Calculated properties

Formula, Symmetry, System, Theory, Oxygen-17 hyperfine interaction tensor eigenvalue closest to zero [MHz], Intermediate-magnitude principal value of the ¹⁷O hyperfine tensor [MHz], Largest-magnitude principal value of the ¹⁷O hyperfine tensor [MHz], Core contribution to the ¹⁷O Fermi contact term [MHz]
α-quartz SiO2, P3221, "C on O's site next to Sn on Si's site, charge -1, spin 1/2, about C1 symmetry, nucleus: O with 1 Si at 1.58 Å and 1 Sn at 1.96 Å, 3.31 Å from the atom with the most spin", HSE06, -7.18, -7.19, -13.4, 1.37
monoclinic HfO₂, P2₁/c, "Si replacing Hf (Si_Hf), charge -1, spin 1/2, about C1 symmetry, nucleus: O with 3 Hf at 2.05 to 2.15 Å, 2.74 Å from the atom with the most spin", HSE06, -26.9, -27.1, -35.9, 1.66